Simulation summary

Bi2S2Se (Immm) by MACE-MPA-0 (machine-learned potential) (remark: without LO-TO splitting) -> highest optical phonon frequency at Γ 210 1/cm